zinc-blende gallium(III) phosphide, In(Ga), neutral charge state by r2SCAN -> distance between In and its 4 nearest P neighbours 2.50 Å, force constant k of the In–P stretch (4 nearest P atoms) 6.9 eV/Å²